When ZrPtS$_{2}$Se$_{2}$ (Pm, no. 6) is calculated with BEEF-vdW (remark: doubtful: the cell and its end members may not have kept one structure), the energy of mixing from PtSSe and ZrSSe in the P3m1 structure is 61.67 meV/atom.